[hybrid DFT (HSE06)] CuAsSe (space group Pnma), (100) surface, 11.6 Å film (remark: doubtful: it includes the strain energy of another functional's geometry): surface energy per unit area = 0.3 J m-2
[DFT (PBEsol)] rhombohedral IrNiSi4 (space group R-3m), (11-20) face, 5.9 Å thick layer: surface energy per unit area = 1.6 J m-2
[MACE-MPA-0 (machine-learned potential)] orthorhombic Zr2VCN2 (space group Imm2), (010) face, 4.5 Å thick layer: surface energy per unit area = 1.6 J m-2
[MACE-MPA-0 (machine-learned potential)] Rh2In2Sn (space group P4/mbm), (100) surface, 10.6 Å film: surface energy per unit area = 0.8 J m-2
[DFT (r2SCAN)] tetragonal AgCuAl3 (space group I4mm), (110) face, 11.9 Å thick layer: surface energy per unit area = 1.2 J m-2
[CHGNet 0.3.0 (machine-learned potential)] rhombohedral NiGeO3 (space group R-3), (0001) face, 13.6 Å thick layer: surface energy per unit area = 0.6 J m-2
[vdW-DF] tetragonal Sc2PtSn (space group P4/mmm), (110) face, 6.9 Å thick layer (remark: doubtful: it includes the strain energy of another functional's geometry): surface energy per unit area = 0.9 J m-2
[MS-PBEl] tetragonal RbClF (space group I4/mmm), (100) face, 7.9 Å thick layer (remark: doubtful: it includes the strain energy of another functional's geometry): surface energy per unit area = 0.3 J m-2
[DFT (PBEsol)] orthorhombic HfNiSi3 (space group Cmmm), (100) face, 5.8 Å thick layer: surface energy per unit area = 1.7 J m-2
[PET-OMat-S (machine-learned potential)] trigonal PtPd2Te3Se3 (space group P3m1), (11-20) face, 3.9 Å thick layer: surface energy per unit area = 0.4 J m-2
[DFT (PBEsol)] tetragonal SrRhGa3 (space group I4mm), (100) face, 8.7 Å thick layer: surface energy per unit area = 1.0 J m-2
[vdW-DF3-opt1] orthorhombic Rh5CuAl6 (space group Immm), (001) face, 19.1 Å thick layer (remark: doubtful: it includes the strain energy of another functional's geometry): surface energy per unit area = 1.8 J m-2
[PET-OMat-S (machine-learned potential)] L12 CoPt3, (111) face, 11.1 Å thick layer: surface energy per unit area = 1.6 J m-2
[HISS] orthorhombic CaPtAl4 (space group Cmcm), (110) face, 8.1 Å thick layer (remark: doubtful: it includes the strain energy of another functional's geometry): surface energy per unit area = 1.4 J m-2
[N12] trigonal LiRhSe2 (space group P-3m1), (10-10) face, 16.3 Å thick layer: surface energy per unit area = 0.7 J m-2
[DFT (PBEsol)] rhombohedral Mg2BiN (space group R-3m), (11-20) face, 6.6 Å thick layer: surface energy per unit area = 1.2 J m-2
[DFT-LDA] CrB-type MnB, (100) face, 8.7 Å thick layer (remark: doubtful: it includes the strain energy of another functional's geometry): surface energy per unit area = 4.4 J m-2
[DFT (PBEsol)] orthorhombic V5Au (space group Cmmm), (100) face, 8.7 Å thick layer: surface energy per unit area = 2.6 J m-2
[MACE-MPA-0 (machine-learned potential)] tetragonal TiNb2B2 (space group P4/mbm), (100) face, 12.2 Å thick layer: surface energy per unit area = 2.8 J m-2
[BLYP] VB3 (space group C2/m), (001) surface, 5.5 Å film (remark: doubtful: it includes the strain energy of another functional's geometry): surface energy per unit area = 1.5 J m-2
[DFT (r2SCAN)] tetragonal CoNiCu3Al5 (space group P4mm), (110) face, 6.2 Å thick layer: surface energy per unit area = 1.5 J m-2
[hybrid DFT (HSE06)] PdAgZn2 (space group Fm-3m), (110) surface, 6.5 Å film (remark: doubtful: it includes the strain energy of another functional's geometry): surface energy per unit area = 1.0 J m-2
[DFT (PBEsol)] FeAlO4 (space group I41md), (100) surface, 9.3 Å film (remark: not the ground state): surface energy per unit area = 0.9 J m-2
[r2SCAN+SOC] TiTa2W2Mo4 (space group C2/m), (001) surface, 13.4 Å film (remark: doubtful: it includes the strain energy of another functional's geometry): surface energy per unit area = 2.9 J m-2